Q: What does PBE give for CaSn₂Bi intermetallic (space group P4/mmm, tetragonal)?
A: The calculated density is 7.01 g/cm³, the formation energy with respect to competing phases is 25 meV/atom, the cohesive energy (E_coh) is 3.07 eV atom⁻¹ and the density of states at the Fermi energy is 0.65 per eV per atom.

Task: estimate the r2SCAN+rVV10 result for K₂NbO₃Cl (space group Aem2, orthorhombic).
Answer: calculated density 3.56 g/cm³, formation energy with respect to competing phases 91 meV/atom and cohesive energy (E_coh) 5.22 eV atom⁻¹

Task: estimate the r2SCAN result for Bi₂NbO₄(AsO₄) (space group I4̄, tetragonal).
Answer: net magnetic moment μ 0.0 μB/atom

Task: estimate the r2SCAN+rVV10 result for neodymium ruthenium rhodium boride (NdRu₂Rh₂B₄) (space group P4̄, tetragonal) (remark: 4f moments left out).
Answer: net magnetic moment μ 0.0 μB/atom

Task: estimate the PBEsol result for BaLa₃Bi₄ intermetallic (space group Pm3̄m, cubic).
Answer: logarithmic average frequency of the Eliashberg function α²F(ω) with spin-orbit effects 8.9 meV and λ × mean-squared phonon energy with spin-orbit interaction 33 meV²

Task: estimate the r2SCAN+rVV10 result for Cs₃Pt₂Ge₂Cl (space group Pmmn, orthorhombic).
Answer: heat of formation -0.9 eV atom⁻¹

Q: What does r2SCAN+rVV10 give for KBeB3C2 (space group P212121)?
A: The atomic volume is 10 A^3/atom.

Task: estimate the r2SCAN result for iron scandium telluride (FeSc₂Te₂) (space group I4̄2d, tetragonal).
Answer: net magnetic moment μ 0.0 μB/atom